Calculated properties

With r2SCAN+rVV10, we obtain for rock-salt Al0.75Sc0.25N doped with 12.5 at.% Y (cation basis) (fully relaxed, single Al30Sc12Y6N48 SQS) an effective coordination number of Al of 5.5, a mean bond length of Al of 2.070 Å, an effective coordination number of Sc of 5.7, a mean bond length of Sc of 2.184 Å, an effective coordination number of Y of 5.8 and a mean bond length of Y of 2.280 Å.
With r2SCAN+rVV10, we obtain for t-phase Hf0.5Zr0.5O2 (P42/nmc) with 6.25% Al (cation-site basis) and 1.56% compensating O vacancies (O-site basis) (Hf15Zr15Al2O63 SQS supercell, one configuration, matched to the polar phase's (111) plane at +1% biaxial strain, own lowest-energy orientation) (remark: the tetragonal cell is distorted, and is tetragonal only on average) an effective coordination number of Al of 4.2, a mean bond length of Al of 1.846 Å, an effective coordination number of Hf of 6.1, a mean bond length of Hf of 2.107 Å, an effective coordination number of Zr of 6.6 and a mean bond length of Zr of 2.151 Å.
Calculations on In-substituted wurtzite AlN (8.33% cation-site substitution) ((0001) film, -3% epitaxial strain, one Al44In4N48 SQS supercell) with r2SCAN+rVV10 yield an effective coordination number of Al of 4.0, a mean bond length of Al of 1.866 Å, an effective coordination number of In of 4.0, a mean bond length of In of 2.077 Å, an effective coordination number of N of 3.9 and a mean bond length of N of 1.874 Å.
Calculations on magnesium- and molybdenum-codoped wurtzite AlN, with 6.25% and 2.08% of cation sites occupied, respectively (fully relaxed, single Al44Mg3MoN48 SQS) with r2SCAN+rVV10 yield an effective coordination number of Al of 3.9, a mean bond length of Al of 1.889 Å, an effective coordination number of Mg of 3.9, a mean bond length of Mg of 2.030 Å, an effective coordination number of Mo of 4.0 and a mean bond length of Mo of 1.868 Å.
With r2SCAN+rVV10, we obtain for antipolar Hf0.5Zr0.5O2 (orthorhombic, Pbca, No. 61) with cation-site occupancies of 6.25% Al and 6.25% Sc and a compensating O-site vacancy fraction of 3.12% (fully relaxed, single Hf14Zr14Al2Sc2O62 SQS) an effective coordination number of Al of 5.4, a mean bond length of Al of 1.929 Å, an effective coordination number of Hf of 6.7, a mean bond length of Hf of 2.123 Å, an effective coordination number of Zr of 6.5 and a mean bond length of Zr of 2.135 Å.
Calculations on zinc blende Al0.67Sc0.33N doped with Si on 6.25% of cation sites, charge-compensated by cation vacancies on 2.08% of cation sites (fully relaxed, single Al28Sc16Si3N48 SQS) with r2SCAN+rVV10 yield an effective coordination number of Al of 4.0, a mean bond length of Al of 1.906 Å, an effective coordination number of Sc of 3.9, a mean bond length of Sc of 2.071 Å, an effective coordination number of Si of 3.9 and a mean bond length of Si of 1.768 Å.
With r2SCAN+rVV10, we obtain for zinc- and zirconium-codoped wurtzite AlN, with 12.5% and 12.5% of cation sites occupied, respectively (fully relaxed, single Al36Zn6Zr6N48 SQS) an effective coordination number of Al of 3.9, a mean bond length of Al of 1.897 Å, an effective coordination number of Zr of 4.0, a mean bond length of Zr of 2.061 Å, an effective coordination number of Zn of 3.9 and a mean bond length of Zn of 2.032 Å.
With r2SCAN+rVV10, we obtain for layered hexagonal (held flat) AlN with B on 4.17% of the cation sites (stress-free, one quasi-random Al46B2N48 cell) an effective coordination number of Al of 4.5, a mean bond length of Al of 1.934 Å, an effective coordination number of B of 3.0, a mean bond length of B of 1.588 Å, an effective coordination number of N of 4.2 and a mean bond length of N of 1.901 Å.
With r2SCAN+rVV10, we obtain for lithium- and hafnium-codoped wurtzite AlN, with 12.5% and 25% of cation sites occupied, respectively (fully relaxed, single Al30Hf12Li6N48 SQS) an effective coordination number of Al of 3.9, a mean bond length of Al of 1.903 Å, an effective coordination number of Li of 3.8, a mean bond length of Li of 2.080 Å, an effective coordination number of Hf of 4.1 and a mean bond length of Hf of 2.047 Å.
Calculations on calcium- and tin-codoped wurtzite AlN, with 16.7% and 16.7% of cation sites occupied, respectively (fully relaxed, single Al32Ca8Sn8N48 SQS) with r2SCAN+rVV10 yield an effective coordination number of Al of 3.9, a mean bond length of Al of 1.908 Å, an effective coordination number of Ca of 4.0, a mean bond length of Ca of 2.269 Å, an effective coordination number of Sn of 4.0 and a mean bond length of Sn of 2.061 Å.
With r2SCAN+rVV10, we obtain for zinc- and silicon-codoped wurtzite AlN, with 12.5% and 12.5% of cation sites occupied, respectively (fully relaxed, single Al36Zn6Si6N48 SQS) an effective coordination number of Al of 3.9, a mean bond length of Al of 1.882 Å, an effective coordination number of Si of 3.9, a mean bond length of Si of 1.773 Å, an effective coordination number of Zn of 3.9 and a mean bond length of Zn of 2.008 Å.
With r2SCAN+rVV10, we obtain for strontium- and zirconium-codoped wurtzite AlN, with 4.17% and 4.17% of cation sites occupied, respectively (fully relaxed, single Al44Sr2Zr2N48 SQS) an effective coordination number of Al of 4.0, a mean bond length of Al of 1.899 Å, an effective coordination number of Sr of 4.0, a mean bond length of Sr of 2.354 Å, an effective coordination number of Zr of 4.0 and a mean bond length of Zr of 2.060 Å.
Calculations on tetragonal Hf0.5Zr0.5O2 (P42/nmc) whose cation sites are 3.12% La and 3.12% Al and whose O sites are 1.56% vacant for charge compensation (fully relaxed, single Hf15Zr15LaAlO63 SQS) with r2SCAN+rVV10 (remark: the tetragonal cell is distorted, and is tetragonal only on average) yield an effective coordination number of Al of 4.3, a mean bond length of Al of 1.850 Å, an effective coordination number of O of 3.3 and a mean bond length of O of 2.133 Å.
Calculations on HfO2 + 12.5 at.% Al (cation basis), orthorhombic Pbca, antipolar, with 3.12% of O sites empty to balance the dopant charge (fully relaxed, single Hf28Al4O62 SQS) with r2SCAN+rVV10 yield an effective coordination number of Al of 5.3, a mean bond length of Al of 1.935 Å, an effective coordination number of Hf of 6.6, a mean bond length of Hf of 2.121 Å, an effective coordination number of O of 3.3 and a mean bond length of O of 2.093 Å.
With r2SCAN+rVV10, we obtain for zinc blende Al0.67Sc0.33N doped with Hf on 12.5% of cation sites, charge-compensated by cation vacancies on 4.17% of cation sites (fully relaxed, single Al24Sc16Hf6N48 SQS) an effective coordination number of Al of 4.0, a mean bond length of Al of 1.916 Å, an effective coordination number of Sc of 3.9, a mean bond length of Sc of 2.081 Å, an effective coordination number of Hf of 4.0 and a mean bond length of Hf of 2.031 Å.
Calculations on the 12-formula-unit anatase TiO2 cell containing 4 Al_Ti and 2 oxygen vacancies (V_O) (SG P1, 1 SQS cell, unstressed) with r2SCAN+rVV10 (remark: not checked against measurements) yield an effective coordination number of Al of 4.8, a largest displacement of Al from its ideal site of 0.41 Å and a largest displacement of O from its ideal site of 1.18 Å.
Calculations on wurtzite AlN with Sc on 50% of the cation sites ((0001) film at -3% biaxial strain, one quasi-random Al24Sc24N48 cell) with r2SCAN+rVV10 yield an effective coordination number of Al of 4.0, a mean bond length of Al of 1.900 Å, an effective coordination number of Sc of 4.0, a mean bond length of Sc of 2.068 Å, an effective coordination number of N of 3.8 and a mean bond length of N of 1.965 Å.
Calculations on monoclinic (P21/c) ZrO2 with Al on 6.25% and Sc on 6.25% of cation sites and compensating vacancies on 3.12% of O sites (fully relaxed, single Zr28Al2Sc2O62 SQS) with r2SCAN+rVV10 yield an effective coordination number of Al of 5.3, a mean bond length of Al of 1.918 Å, an effective coordination number of Zr of 6.5, a mean bond length of Zr of 2.131 Å, an effective coordination number of Sc of 6.7 and a mean bond length of Sc of 2.156 Å.
Calculations on layered hexagonal (held flat) Al0.75Sc0.25N with Ga on 8.33% of the cation sites (clamped to the wurtzite phase's (0001) plane at -2% biaxial strain, one quasi-random Al32Sc12Ga4N48 cell) with r2SCAN+rVV10 yield an effective coordination number of Al of 3.2, a mean bond length of Al of 1.793 Å, an effective coordination number of Ga of 3.1, a mean bond length of Ga of 1.814 Å, an effective coordination number of Sc of 4.0 and a mean bond length of Sc of 1.998 Å.
With r2SCAN+rVV10, we obtain for antipolar orthorhombic (Pbca) Hf0.5Zr0.5O2 with Al on 3.12% of the cation sites, Ga on 3.12% of the cation sites and compensating vacancies on 1.56% of the O sites (stress-free, one quasi-random Hf15Zr15AlGaO63 cell) an effective coordination number of Al of 4.9, a mean bond length of Al of 1.901 Å, an effective coordination number of Hf of 6.8, a mean bond length of Hf of 2.132 Å, an effective coordination number of Zr of 6.6 and a mean bond length of Zr of 2.140 Å.
Calculations on Al0.67Sc0.33N:Ti,C (rock salt, Ti cation fraction 4.17%, C anion fraction 4.17%) (fully relaxed, single Al30Sc16Ti2C2N46 SQS) with r2SCAN+rVV10 yield an effective coordination number of Al of 5.8, a mean bond length of Al of 2.075 Å, an effective coordination number of Sc of 5.9, a mean bond length of Sc of 2.167 Å, an effective coordination number of Ti of 5.5 and a mean bond length of Ti of 2.076 Å.
Calculations on wurtzite AlN with Zn on 16.7% of the cation sites and Hf on 16.7% of the cation sites (stress-free, one quasi-random Al32Zn8Hf8N48 cell) with r2SCAN+rVV10 yield an effective coordination number of Al of 3.9, a mean bond length of Al of 1.898 Å, an effective coordination number of Zn of 3.9, a mean bond length of Zn of 2.036 Å, an effective coordination number of Hf of 4.0 and a mean bond length of Hf of 2.043 Å.
With r2SCAN+rVV10, we obtain for AlN with dual cation substitution by Ca (4.17%) and Ti (4.17%) in the layered-hexagonal (h-BN-type) phase, layers held planar (fully relaxed, single Al44Ca2Ti2N48 SQS) an effective coordination number of Al of 4.6, a mean bond length of Al of 1.952 Å, an effective coordination number of Ca of 5.0, a mean bond length of Ca of 2.199 Å, an effective coordination number of Ti of 4.8 and a mean bond length of Ti of 1.990 Å.
With r2SCAN+rVV10, we obtain for zinc blende AlN doped with 6.25% B on the cation sites (fully relaxed, single Al45B3N48 SQS) an effective coordination number of Al of 4.0, a mean bond length of Al of 1.885 Å, an effective coordination number of B of 3.9, a mean bond length of B of 1.667 Å, an effective coordination number of N of 3.9 and a mean bond length of N of 1.862 Å.